First-principles data

According to HISS, O-deficient site (V_O) with 2 H added, close to the a-HfO2/a-In3GaZn2O8 interface (0.5 Å into the amorphous In3GaZn2O8 from interface 1) (remark: one site in one model; a lower structure may be missing; the passivant doesn't stay bonded at the defect; a nearby site is lower; a lower state of another sort isn't counted; includes a wider rearrangement of the stack; not checked against measurements) has a binding energy (positive if bound) relative to 2 free H atoms (Fermi level at the VBM of amorphous In3GaZn2O8) of 9.84 eV and a binding energy (positive if bound) relative to 2 free H atoms (Fermi level at mid-gap of amorphous In3GaZn2O8) of 6.65 eV.